| compound | symmetry | case | functional | work function [eV] |
|---|---|---|---|---|
| NdGa2(0001) slab | P6/mmm, hexagonal | outermost layer Nd, subsurface 2 Ga | DFT (r2SCAN) | 3.4 |